r2SCAN+rVV10 gives Y₄InAsTe₂ in P2/m a total DOS at the Fermi energy calculated with SOC of 0.24 per eV per atom.
r²SCAN gives SrAgSn₃ in I4mm a total DOS at the Fermi energy calculated with SOC of 0.26 per eV per atom.
r²SCAN gives Ba₂Pt₅Ge₄ in Cmce a total DOS at the Fermi energy calculated with SOC of 0.39 per eV per atom.
r2SCAN+rVV10 predicts that TiIrTe4 in P2/m has a total DOS at the Fermi energy calculated with SOC of 0.48 per eV per atom.